At the DFT (r2SCAN) level, an O vacancy with added 2 H near the interface of Hf0.5Zr0.5O2/SiO2 on Si(001) (0.1 Å into the amorphous SiO2 from interface 2, the first interface of SiO2 with Hf0.5Zr0.5O2) (remark: one site in one model; the same calculation in HSE06 missed its lab check) shows a thermodynamic transition level ε(+2/0) relative to the Si valence band maximum of 0.03 eV.

At the hybrid DFT (HSE06) level, V_O near the interfaces of a ZrO2/SiO2 bilayer on Si(001) (1.8 Å into the amorphous ZrO2 from interface 3, the second interface of SiO2 with ZrO2, at a site bonded to 3 Zr) (remark: one site in one model; one charge is only metastable; the glass itself may hold the carrier; this method missed its lab check) shows a thermodynamic transition level ε(+1/0) relative to the Si valence band maximum of 1.29 eV, an EC − Et (+1/0, Si) of -0.17 eV, a (+1/0) charge transition level above the VBM of amorphous ZrO2 of 4.56 eV, a separation between the amorphous ZrO2 conduction-band edge and the +1/0 trap level, EC − Et of 0.50 eV, a (+1/0) charge transition level above the VBM of amorphous SiO2 of 5.14 eV and a separation between the amorphous SiO2 conduction-band edge and the +1/0 trap level, EC − Et of 2.33 eV.

According to TASK, the Cl-decorated V_O near the interface of HfO2/SiO2/Si(001) (0.1 Å into the amorphous SiO2 from interface 1, the upper (001) face of Si against SiO2) (remark: one site in one model; one charge is only metastable; the passivant doesn't stay bonded at the defect; its rebonding leaves an atom further out short of a bond; the same calculation in HSE06 missed its lab check) has a thermodynamic transition level ε(+1/0) relative to the Si valence band maximum of -0.46 eV.

At the hybrid DFT (HSE06) level, interstitial Si near the interface of SiO2 on Si(001) (model 3) (0.2 Å into the amorphous SiO2 from interface 1, bonded to 2 O + 2 Si at charge +2, bonded to 1 O + 2 Si at charge 0) (remark: one site in one model; one charge is only metastable; the defect moves or rebonds away from this site; its depth differs with its charge; this method missed its lab check) shows a thermodynamic transition level ε(+2/+1) relative to the Si valence band maximum of -0.53 eV, an EC − Et (+2/+1, Si) of 1.66 eV, a (+2/+1) charge transition level above the VBM of amorphous SiO2 of 2.91 eV and a separation between the amorphous SiO2 conduction-band edge and the +2/+1 trap level, EC − Et of 4.56 eV.

According to DFT (r2SCAN), indium on the silicon site near the HfO2/silicon(001) interface (3.0 Å into the Si from interface 1, the upper (001) face of Si against HfO2) (remark: one site in one model; one charge is only metastable; the same calculation in HSE06 missed its lab check) has a thermodynamic transition level ε(+1/0) relative to the Si valence band maximum of -0.03 eV.

At the hybrid DFT (HSE06) level, a Si vacancy near the Si3N4/Si(111) interface (7.0 Å into the Si from interface 1, at a site bonded to 4 Si) (remark: one site in one model; one charge is only metastable; a nearby site is lower; a lower state of another sort isn't counted; not converged with the cell's size; this method missed its lab check) shows a thermodynamic transition level ε(-1/-2) relative to the Si valence band maximum of 1.18 eV, an EC − Et (-1/-2, Si) of -0.05 eV, a (-1/-2) charge transition level above the VBM of amorphous Si3N4 of 2.62 eV and a separation between the amorphous Si3N4 conduction-band edge and the -1/-2 trap level, EC − Et of 1.82 eV.

According to HISS, K_i close to the Si(001)–Si4O5N2 boundary (0.3 Å into the Si from interface 2, bonded to 1 H + 2 N + 6 O at charge +1, bonded to 1 H + 2 N + 2 O + 2 Si at charge -1) (remark: one site in one model; one charge is only metastable; includes a wider rearrangement of the stack; its depth differs with its charge; the same calculation in HSE06 missed its lab check) has a thermodynamic transition level ε(+1/0) relative to the Si valence band maximum of 3.61 eV and a thermodynamic transition level ε(+1/-1) relative to the Si valence band maximum of 2.53 eV.

At the hybrid DFT (HSE06) level, H_i close to the Si(001)–Si2N2O boundary (0.5 Å into the Si from interface 1, bonded to 1 Si at charge +1, bonded to 1 Si at charge -1) (remark: one site in one model; a metastable level; not converged with the cell's size; this method missed its lab check) shows a thermodynamic transition level ε(0/-1) relative to the Si valence band maximum of 0.48 eV, an EC − Et (0/-1, Si) of 0.64 eV, a (0/-1) charge transition level above the VBM of amorphous Si2N2O of 1.98 eV and a separation between the amorphous Si2N2O conduction-band edge and the 0/-1 trap level, EC − Et of 3.03 eV.

According to DFT (r2SCAN), H_i close to the Si(001)–Al2O3 boundary (0.8 Å into the amorphous Al2O3 from interface 2, the lower (001) face of Si against Al2O3, bonded to 1 O at charge +1, bonded to 1 Si at charge -1) (remark: one site in one model; one charge is only metastable; the defect moves or rebonds away from this site; its depth differs with its charge; the same calculation in HSE06 missed its lab check) has a thermodynamic transition level ε(0/-1) relative to the Si valence band maximum of -1.08 eV.